Computed values

formula  case  theory  remark  forward barrier [eV]  reverse barrier [eV]  reaction energy (final less initial state) [eV]
SiO2 on (001) silicon (model 3)  Si dangling bond (backed by three Si, a model of the Pb1 centre) near the interface, 1.0 Å into the Si from interface 1, total charge 0, reaction: Si• + H2 → Si-H + H  hybrid DFT (HSE06)  one path at one site in one model; this method missed its lab check  1.22  0.15  1.07